{"formula": "NbGe", "sg": "P213, #198", "case": "(100)-oriented surface", "xc": "GGA-PBEsol", "surface energy per unit area [J/m^2]": 1.93}
{"formula": "ZnCo3Fe8O16", "sg": "Cm", "case": "neutral O vacancy, O-rich", "xc": "r²SCAN+U", "ΔEf [eV]": 3.95}
{"formula": "TaCo2B4", "sg": "Immm, #71", "case": "(015)-oriented surface, NM calculation", "xc": "r²SCAN", "surface energy per unit area [J/m^2]": 2.98}
{"formula": "CsMo6Se7", "sg": "R-3, #148", "xc": "r²SCAN", "V/N [Å3/atom]": 24.6}
{"formula": "Ba2Ag(PO4)2", "sg": "C2/m, #12", "xc": "r²SCAN+rVV10", "net magnetization [μB per atom]": 0.00}
{"formula": "YThIr2", "sg": "Amm2", "xc": "r²SCAN", "crystallographic density Dx [g/cm³]": 13.17, "E_compound − E_competing phases [meV atom⁻¹]": 6, "E_coh per atom [eV per atom]": 7.05, "density of states at the Fermi energy [per eV per atom]": 0.47}
{"formula": "alpha-zirconium oxide phosphate", "sg": "C2/m, #12", "xc": "r²SCAN", "G [GPa]": 50, "Young's modulus [GPa]": 125}
{"formula": "Ag2HgO2", "sg": "P43212", "case": "neutral O vacancy, O-rich", "xc": "r²SCAN", "ΔEf [eV]": 1.11}